DFT results

With HSE06, we obtain for CaTiF6 (space group Fm-3m) a calculated lowest direct bandgap of 7.06 eV and a calculated fundamental gap including spin–orbit effects of 7.04 eV.